First-principles data

NaLiAg$_{8}$Cl$_{10}$ [P-1, triclinic] by B3LYP (remark: doubtful: it includes the strain energy of another functional's geometry) → ΔE$_{mix}$ vs. C2/m NaAg$_{4}$Cl$_{5}$ and C2/m LiAg$_{4}$Cl$_{5}$ 0.272 meV atom⁻¹